Computed values

Crystal	System	Functional	Remark	Quadrupole coupling C_Q of ¹¹⁵In [MHz]	Field-gradient asymmetry η
amorphous InGaZnO4 cooled from the melt at 270 K/ps	In atom (bonded to 6 O; 3.04 Å from the defect) at an O vacancy holding two H (charge 0; as two H on metals; the missing O was bonded to 1 In, 1 Ga and 2 Zn; nearest metals Ga at 1.9 Å, Zn at 2.1 Å, Zn at 3.1 Å, In at 3.3 Å and In at 3.4 Å)	DFT (r2SCAN)	such values missed their lab check, which had only other elements; a learned potential made the glass; includes a lasting rearrangement of the glass	105	0.80